1. hafnium zirconate (space group I41/a, No. 88): DFT (PBEsol) computed largest Eg near the Fermi energy 4.228 eV, computed E_gap (HOMO-LUMO) 4.228 eV